Computed values

[PET-OMat-S (machine-learned potential)] Ta4W in I4/m, (1 0 0) surface, 10.9 Å thin film: surface energy γ = 2.79 J m⁻²
[GGA-PBEsol] Be3N2, (10-10)-cut slab, ~7 Å thick: lattice parameter along the a axis = 2.837 Å, lattice constant b = 9.710 Å, mean NN distance = 1.651 Å, thickness excluding van der Waals radii = 6.444 Å
[GGA-PBEsol] Zr6Ga2Al, (10-10)-cut slab, film thickness ~13 Å, plane indexed on the ordered lattice: density of states N(E) averaged over approximately EF ± 0.2 eV = 1.437 states/eV per atom
[HSE03] AgTlO2 in R-3m, (11-20) surface, 12.0 Å thin film: calculated Eg (direct) = 0.528 eV
[r²SCAN] Rb4SSe in R-3m, (11-20) surface, 5.5 Å thin film: surface energy γ = 0.23 J m⁻²
[HSE] D019 MoIr3, (0001) surface, 6.6 Å thin film: calculated Eg = 0.00 eV
[r2SCAN+SOC] Ge3Se4 in C2/m, (0 1 0) surface, 5.6 Å thin film: CBM depth below vacuum = 4.49 eV
[r2SCAN+SOC] Lu4C3 in I-43d: reciprocal of the direction-averaged inverse hole effective mass = 0.196 m_0
[GGA-PBEsol] WN2 in P6422, (10-11) surface, 11.9 Å film: ionization potential (IP) = 4.96 eV
[LDA] Rh7Pt5 in C2/m (remark: doubtful: it includes the strain energy of another functional's geometry): E_f = 0.00 eV atom⁻¹
[GGA-PBEsol] Mn6Rh5Pd in Cmmm, (0 1 0) surface, 6.4 Å thin film: magnetic moment per atom = 2.04 μB per atom
[r²SCAN] Ti2AlC MAX phase in P63/mmc, Ge substituting for C, 1 in 8: density of states N(E) averaged over approximately EF ± 0.4 eV = 0.404 states/eV per atom